Simulation summary

crystal & symmetry & case & functional & remark & computed electronic band gap [eV] \\
\hline
Sr$_2$CuCrO$_3$S & Pmmn & spins parallel & HSE06 & doubtful & 2.56 \\
rock-salt LaN & - & - & LAK & - & 0.53 \\
C$_6$Br$_3$Cl$_3$ & C2/c & - & HSE06+D3(BJ) & - & 3.69 \\
Li$_3$PSe$_4$ & Pmn2$_1$ & - & HSE06 & - & 2.92 \\
Mn$_4$Bi$_3$ & C2/m & - & PBEsol & - & 0.00 \\
Zr$_6$GaN & R$\bar{3}$ & - & LDA & - & 0.00 \\
Pb$_2$Zn$_2$SeTe$_3$ & Pmm2 & - & HSE06 & - & 0.00 \\
ZrMnO$_4$ & P2$_1$/c & at 6 GPa & PBEsol & - & 0.79 \\
Lu2Pt2In & P4/mbm & - & r2SCAN & - & 0.00 \\
GeSb & Pmna & - & HSE06 & - & 0.00 \\
Pb$_2$Cd$_3$SnS$_6$ & P3m1 & - & MS-PBEl & - & 0.44 \\
Na$_2$Sc$_2$SbCl$_5$ & I4/mmm & at 1 GPa & HSE06+D3(BJ) & - & 0.43 \\
In2Al6AsPSb6 & Cm & - & r2SCAN & - & 0.51 \\
Ag$_7$Zr$_6$F$_{31}$ & R$\bar{3}$ & +1% uniaxial strain along [11-20], other dimensions held & evGW0@r²SCAN & - & 6.32 \\
TlRbSn$_2$O$_3$ & R$\bar{3}$m & on the lattice of CsRbSn2O3 & HSE06 & - & 1.29 \\
V$_8$Ta & I4/mmm & +0.75% biaxial strain in the (001) plane & r2SCAN & - & 0.00 \\